Computed values

When the AlInN2(110) [wurtzite (10-10)]/TiO2(101) (P42/mnm) interface is calculated with r²SCAN+rVV10, the ideal work of separation (W_sep) is 1.16 J/m^2, the shortest interfacial contact distance is 1.76 Å and the interfacial dipole shift is 0.0699 eV.